ordered W0.75Mo0.25Ru3 in Pmm2, B_i^{0}, simulation box of 32 atoms by r2SCAN meta-GGA → density of states within about 0.4 eV of the Fermi energy 0.842 states/eV per atom
TiNi3Al4 (100) in I4/mmm, slab thickness = 3.9 Å by HSE06 hybrid DFT → total magnetic moment per atom 0.26 μ_B/atom
Ta4GaAlC2 in P-6m2 by DFT (PBEsol) → density of states within about 0.4 eV of the Fermi energy 0.331 states/eV per atom
CsHSe in P-1 by r2SCAN meta-GGA → calculated maximum gap around the Fermi energy 3.196 eV, calculated highest occupied to lowest unoccupied eigenvalue gap 3.196 eV
CrMoCN (11-20) in P3m1, slab thickness = 7.0 Å by r2SCAN meta-GGA → WF 4.09 eV
Ni3Ge (100) in I4/mmm, slab thickness = 9.0 Å by r2SCAN meta-GGA → density of states within about 0.2 eV of the Fermi energy 0.920 states/eV per atom
Y6Se2S3 in P-1, neutral Se-on-Y antisite (next to 3 S and 3 Se), 33-atom cell, from the pure elements by DFT (PBEsol) (remark: doubtful: it relaxed to a cell whose proportions differ from the given one's by over 8%) → formation energy 3.37 eV
Ba2Au3Sn4Bi in P-4m2, Ba_i^{0}, 30-atom cell, μi = μi(pure element) by HSE06 hybrid DFT (remark: doubtful: it includes the strain energy of another functional's geometry) → formation energy 0.98 eV
LaAgSb in P6_3/mmc, Ge_Sb, 1 out of 12 by GAM (remark: doubtful: it relaxed to a cell whose proportions differ from the given one's by over 8%) → calculated highest occupied to lowest unoccupied eigenvalue gap 0.000 eV
Li4TeO5 in P-1, S substituting for O (site 5 of 5), 1 in 20 by HSE06 hybrid DFT → substitution energy 3.40 eV
LaRu2Ga2B in P4/mmm, V_Ga^{0}, 24-atom cell, μi = μi(pure element) by HSE06 hybrid DFT (remark: doubtful: it includes the strain energy of another functional's geometry) → formation energy 3.10 eV
LiScF4 in I41/a, (001) surface, 5.0 Å film by DFT-LDA → calculated direct gap Eg,dir 6.661 eV
TaRh6Pt5 in Cmmm, V_Pt^{0} (site 2 of 3), 36-atom cell, μi = μi(pure element) by MACE-MPA-0 (machine-learned potential) → formation energy 1.97 eV
RaCd2P2 (11-20) in P-3m1, slab thickness = 11.0 Å by PET-MAD-S 1.6 (machine-learned potential) → surface energy γ 0.63 J/m2
RuRh4Al5 (110) in P4/mmm, slab thickness = 4.2 Å by r2SCAN meta-GGA → nearest-neighbor distance averaged over all atoms 2.527 Å, slab thickness d between the centres of the outermost atoms 2.083 Å, shortest interatomic distance 2.524 Å
MgLaPd2Zn in I-4m2 by HSE06 hybrid DFT → density of states within about 0.4 eV of the Fermi energy 0.415 states/eV per atom